Simulation summary

crystal & symmetry & system & method & remark & result \\
\hline
Ta$_4$Cr & #166 & - & RPA@r2SCAN & - & heat of formation 0.04 eV/atom \\
PbSnSeTe & R-3m & - & PBEsol & - & volume per atom 29.7 Å^3/atom \\
TiSiC$_2$ & #115 & at a pressure of 5 GPa & r2SCAN & - & lowest zone-center optical phonon frequency (negative if imaginary) 273.4 cm^-1; mean κ$_{lat}$ (T = 300 K) 103.4 W m⁻¹ K⁻¹; lattice thermal conductivity κ$_⊥$ (normal to c) at 300 K 123.1 W m⁻¹ K⁻¹; mean κ$_{lat}$ of the monoisotopic crystal at T = 300 K 114.6 W m⁻¹ K⁻¹ \\
Au$_3$NbSeTe$_3$ & #160 & - & PET-OMAD-S (machine-learned potential) & without LO-TO splitting & highest phonon wavenumber at q = 0 (without LO–TO splitting) 268 cm^-1 \\